DFT results

Task: estimate the DFT (r2SCAN) result for an O atom (of a hydroxyl; neighbours Ga at 1.89 Å (which has 4 O), Zn at 2.10 Å (5 O), Zn at 2.21 Å (4 O); H at 0.977 Å; 0.98 Å from the defect) at interstitial H (charge +1; as a hydroxyl; nearest metals Zn at 2.3 Å, Ga at 2.5 Å, Ga at 2.6 Å, Zn at 2.7 Å and Ga at 3.1 Å) in amorphous In-Ga-Zn-O (In:Ga:Zn = 1:3:6) (remark: such values missed their lab check; a learned potential made the glass).
Answer: quadrupole coupling C_Q of ¹⁷O -5.78 MHz and field-gradient asymmetry η 0.35